PBEsol predicts that Cl-for-Ru substitution at the CSL interface of RuAl(110) and 3C-SiC(111) (Si-terminated) (area per solute 1.64 nm², supercell with 13:20 surface cells, rotation angle 16.1°, in-plane strains in SiC of 0.8% and -1.3%) (remark: the same calculation in r2SCAN missed its lab check; an idealized interface, with no sites tried inside the SiC) has a Rice-Wang change in work of separation per solute atom, solute on the RuAl fracture surface (negative if embrittling) of -2.74 eV.
PBEsol predicts that substitutional S on the Al site at the NiAl(110)/Ru(0001) coincidence interface (0.93 nm² of interface per solute atom, supercell with 8:15 surface cells, rotation angle 30°, in-plane strains in Ru of -0.2% and -2.2%) (remark: the same calculation in r2SCAN missed its lab check; an idealized interface, with no sites tried inside the Ru; the conductor would break within itself first) has a Rice-Wang change in work of separation per solute atom, solute on the NiAl fracture surface (negative if embrittling) of -0.74 eV.
r²SCAN gives interstitial carbon at the coincidence boundary between IrAl(110) and the Ta-terminated (0001) surface of WC-type TaN (area per solute 1.14 nm², supercell with 9:16 surface cells, rotation angle 5.9°, in-plane strains in TaN of -0.4% and -4.2%) (remark: this method missed its lab check; an idealized interface, with no sites tried inside the TaN; the host has moments that may be an artifact; the conductor would break within itself first) a Rice-Wang change in work of separation per solute atom, solute on the TaN fracture surface (negative if embrittling) of -0.99 eV and a segregation-induced change in W_sep per unit area (solute staying on the TaN fracture surface) of -0.14 J/m^2.
r²SCAN gives C replacing Si at the Σ11 (113)[11̄0] STGB in fluorite-structure NiSi₂ (Γ = 1/0.72 atoms/nm²) (remark: not checked against measurements) a Rice-Wang embrittlement energy per solute atom, signed negative for embrittlers and positive for cohesion enhancers, solute not redistributed after cleavage of 0.94 eV, a solute-induced change in work of separation, without solute migration to a more stable surface site of 0.21 J/m^2 and an as-cleaved fracture-surface segregation energy relative to substitutional solute in bulk NiSi₂ (negative = attractive) of -0.96 eV.
RPBE predicts that the Al atom at the [12̄10]-axis symmetric tilt grain boundary on the (101̄3) plane of hcp Ru (Γ = 1/0.67 atoms/nm²) (remark: only its sign in r2SCAN was checked against measurements) has an effect of solute on work of separation, per solute atom, Rice-Wang (positive = cohesion-enhancing, negative = embrittling), ground-state solute site on either fracture surface of -0.60 eV.
r²SCAN gives Ru substituting for Co at the coincidence interface of Si-terminated CoSi2(111) with β-Si3N4(0001) (area per solute 0.49 nm², supercell with 4:1 surface cells, rotation angle 0°, in-plane strains in Si₃N₄ of -1.2% and -1.2%) (remark: this method missed its lab check; an idealized interface, with no sites tried inside the Si3N4; the fracture surfaces are metastable) a Rice-Wang change in work of separation per solute atom, solute on the CoSi₂ fracture surface (negative if embrittling) of 0.59 eV and a segregation-induced change in W_sep per unit area (solute staying on the CoSi₂ fracture surface) of 0.19 J/m^2.
PBEsol predicts that O at the coincidence-site interface joining Ru(0001) to TiN(001) (area per solute 1.01 nm², supercell with 16:11 surface cells, rotation angle 4.3°, in-plane strains in TiN of 3.1% and -0.2%) (remark: the same calculation in r2SCAN missed its lab check; an idealized interface, with no sites tried inside the TiN) has a ΔW_sep per solute atom (Rice-Wang), solute on the Ru fracture surface, negative for embrittlement of -2.23 eV.
RPBE gives O at the coincidence interface of Cu(111) with Ta-terminated rock-salt TaN(111) (one solute atom per 0.72 nm², matched at 13:9 surface cells, rotated by 13.9°, TaN strained by -2.3% and -2.3%) (remark: the same calculation in r2SCAN missed its lab check; an idealized interface, with no sites tried inside the TaN; the partner has distorted; the conductor would break within itself first) a Rice-Wang change in work of separation per solute atom, solute on the TaN fracture surface (negative if embrittling) of -2.53 eV.
PBEsol predicts that interstitial F at the coincidence interface of Al-terminated θ-CuAl2(001) with O-terminated α-quartz SiO2(0001) (area per solute 1.08 nm², supercell with 3:5 surface cells, rotation angle 15°, in-plane strains in SiO₂ of 3.5% and -0.4%) (remark: the same calculation in r2SCAN missed its lab check; an idealized interface, with no sites tried inside the SiO2; the partner has distorted; the conductor would break within itself first; the fracture surfaces are metastable; the bare oxygen-rich face may have a lower form) has a Rice-Wang change in work of separation per solute atom, solute on the CuAl₂ fracture surface (negative if embrittling) of 0.33 eV.
PBEsol gives S substituting for Si at the (114)[1-10] symmetric tilt grain boundary in C11b WSi2 (one solute atom per 0.82 nm²) (remark: not checked against measurements) an effect of solute on work of separation, per solute atom, Rice-Wang (positive = cohesion-enhancing, negative = embrittling), ground-state solute site on either fracture surface of -1.72 eV.
r²SCAN predicts that the Cu(111)/Si-terminated 3C-SiC(111) coincidence interface containing Al (area per solute 0.72 nm², supercell with 13:9 surface cells, rotation angle 13.9°, in-plane strains in SiC of -1.4% and -1.4%) (remark: this method missed its lab check; an idealized interface, with no sites tried inside the SiC; the conductor would break within itself first) has a ΔW_sep per solute atom (Rice-Wang), solute on the Cu fracture surface, negative for embrittlement of -0.20 eV and a solute-induced change in work of separation, with the solute on the Cu side after fracture of -0.04 J/m^2.
r²SCAN predicts that C-for-Si substitution at the (011) twin interface in TiSi₂ with the C54 structure (boundary solute density of one atom per 1.13 nm², a, b and c assigned from shortest to longest axis) (remark: not checked against measurements; the fracture surfaces are metastable) has an effect of solute on work of separation, per solute atom, Rice-Wang (positive = cohesion-enhancing, negative = embrittling), ground-state solute site on either fracture surface of -2.06 eV, a ΔW_sep (solute at its lowest-energy fracture-surface site) of -0.29 J/m^2 and an E_seg^FS (substitutional in bulk TiSi₂ → lowest-energy site on either fracture surface, negative = bound) of -2.59 eV.